HfO₂(001) (monoclinic, clean surface), surface Hf atom (bonded to 4 O, and to O and C of the adsorbate; 0.7 Å below the adsorbate-free surface's top heavy atom) beside reacted AlMe2(OiPr) (split into C4H10AlO (on Hf and O) and CH3 (on Hf)), surface concentration Γ = 0.95 nm⁻² by r2SCAN on r2SCAN+rVV10 geometries (remark: the surface is metastable, as it has a lower form; other products may be lower) => Bader charge of Hf (ground state) 2.56 e, Bader charge of Hf (with the core hole, counting its charge) 2.66 e